DFT results

crystal; case; functional; remark; O-H stretching frequency in the harmonic approximation [cm^-1]; d_O-H [Å]; Bader charge of H [e]
interstitial hydrogen in amorphous indium titanium oxide (In:Ti = 5:1); charge -1, hydroxyl configuration, O coordinated to Ti at 1.93 Å and In at 2.17 Å, second-nearest O to H at 1.53 Å; r2SCAN; "a learned potential made the glass; this method's wavenumbers just missed their lab check"; 2691; 1.015; 0.64
H_i in a-In-Sn-Zn-O (In:Sn:Zn = 4:1:1); q = -1, O–H group with O–In = 2.24, 2.30, 2.37 Å and H···O = 1.74 Å to the next O; r2SCAN; "a learned potential made the glass; this method's wavenumbers just missed their lab check"; 3381; 0.981; 0.60